First-principles data

We ran HSE06 (partly with r²SCAN force constants) + T-matrix and Boltzmann transport on a Sc_{C} center in zinc-blende silicon carbide (RTA at 300 K, 1×10²⁰ cm⁻³ defects in the +1 charge state, Sc displaced on relaxation into an interstitial–vacancy-like pair, without phonon–carrier scattering) (remark: the same calculation in r2SCAN missed its lab check on dopants that give free carriers; the defect's scattering is probably a little low; may not be converged in the phonon mesh; from a small supercell, whose images affect the defect strongly) and found that its vibrational frequency below which modes carry 50% of the phonon heat flux is 1.9 THz and its MFP at the 50% point of the phonon thermal conductivity accumulation function is 3200 nm.